Calculated properties

compound & space group & system & theory & mean NN distance [Å] & average S-site bond length (6 nearest neighbors) [Å] \\
\hline
BiSnSbS4 & R3m, rhombohedral & on the lattice of SnBiSbSe4 & r2SCAN+rVV10 & 2.651 & 3.117 \\